First-principles data

formula	symmetry	functional	B0 [GPa]
Hf3ZrO8	No. 121	r2SCAN	197
Ba2ZnWO6	No. 225	r2SCAN	142
Ag2HgSiTeS3	No. 8	r2SCAN+rVV10	50
Ba4PtO6	No. 167	r2SCAN	86